First-principles data

the C11b WSi2(110) homojunction with an interfacial chlorine coverage of 7.1 atoms/nm² (bottom-up layer sequence, 0° between close-packed rows) was studied in LAK + Landauer transport (remark: the same calculation in r2SCAN missed its lab check on sharp joins of pure metals; an idealized interface; sensitive to the cell, as the crystal has few channels), where its resistance-area product equals 14.4 fΩ m², its average reflection probability R equals 65.0 % and its areal Landauer conductance equals 0.04517 ×10¹⁵ S/m².
the protonolysis reaction NbF5(g) + CH3OH(g) → Nb(CH3O)F4(g) + HF(g) was studied in CCSD(T)//ωB97X-D3(BJ) (remark: the same calculation in ωB97M-V missed its lab check on activation energies; the saddle lies below the separated products; its basis overbinds saddles with such heavy atoms, so the barrier is probably too low), where its ΔH‡(298 K) relative to separated reactants on the singlet surface equals -10.2 kJ/mol.
Within LDA, w-ZnO with 8.33% Y and 4.17% compensating vacancies on the cation sublattice (no applied stress, one SQS realization with cell contents Zn42Y4O48) (remark: the same calculation in r2SCAN+rVV10 missed its lab check) is found to have a high-frequency relative permittivity ε_∞ perpendicular to c of 4.74 and an ε∞ (E ∥ c) of 4.81.
Within RPBE//rev-vdW-DF2, the reaction Ti(N(CH3)2)2Cl* → Ti(N(CH3)2)Cl* + N(CH3)2* on Si-terminated C49-TiSi2(021) (axes a < c < b) is found to have an E_TS − E_IS, with the adsorbed reactant as initial state of 0.02 eV.
Within ωB97X-D3(BJ), gaseous BH2F (name: fluoroborane) is found to have a harmonic wavenumber of normal mode 1 of 6 in order of increasing frequency of 1018 cm-1, a harmonic wavenumber of normal mode 2 of 6 in order of increasing frequency of 1085 cm-1, a harmonic wavenumber of normal mode 3 of 6 in order of increasing frequency of 1179 cm-1, a harmonic wavenumber of normal mode 4 of 6 in order of increasing frequency of 1357 cm-1, a harmonic wavenumber of normal mode 5 of 6 in order of increasing frequency of 2587 cm-1 and a harmonic wavenumber of normal mode 6 of 6 in order of increasing frequency of 2690 cm-1.
Within ωB97M-V//ωB97X-D3(BJ), gaseous RuH2(CO)2⁺ (rearranged, cation of: dicarbonyldihydridoruthenium) is found to have a GS spin multiplicity of 2.
A W atom (bonded to O and 4 F, and to O of the surface) of intact adsorbed WOF4 on α-cristobalite SiO2(101) surface with 4.9 single silanol groups per nm² (adsorption density 0.61 nm⁻²) was studied in r2SCAN+rVV10, where its interatomic distance between bonded W and O atoms equals 1.68 Å, its smallest bonded W–F distance equals 1.85 Å, its longest W–F bond length equals 1.88 Å, its interatomic distance of the W-O bond (adsorbate to substrate) equals 2.34 Å and its perpendicular height above the outermost heavy atom of the adsorbate-free substrate equals 2.2 Å.
Within ωB97M-V//r2SCAN+rVV10, HfI4 adsorbed on β-Si3N4(0001) with 6.0 NH2 and 6.0 NH per nm² (coverage 0.67 per nm², intact) (remark: not checked against measurements) is found to have an adsorption energy, negative when adsorption is favourable of -1.36 eV.